DFT results

1. 1L-NbOI$_{2}$ (NbOI$_{2}$-type), at -2% strain along the metal-oxygen chain axis with the other axis held, in a form with no polar shift, on the polar form's lattice: DFT (LDA) (remark: not checked against measurements; it has no polar well) total energy with respect to the polar structure 0.0 meV per 8-atom cell
2. NbOI$_{2}$-type NbOCl$_{2}$ monolayer, biaxially strained by +1%, polar distortion removed, polar-phase cell retained: DFT (LDA) (remark: not checked against measurements) total energy with respect to the polar structure 23.98 meV per 8-atom cell
3. NbOI$_{2}$-type NbOBr$_{2}$ monolayer, at +2% biaxial strain, in a form with the cell's two metals shifted opposite ways, on the polar form's lattice: DFT (LDA) (remark: not checked against measurements) total energy with respect to the polar structure 6.28 meV per 8-atom cell